MgHf3N in Cmcm, neutral N vacancy / r²SCAN / change in net magnetic moment per vacancy 0.00 μB